{"compound": "HfZr3Sn2S4Se8", "space_group": "Cm, monoclinic", "method": "rev-vdW-DF2", "Hf2SnS2Se4–Zr2SnS2Se4 mixing energy (P3m1 endmembers as reference) [meV/atom]": 1.052}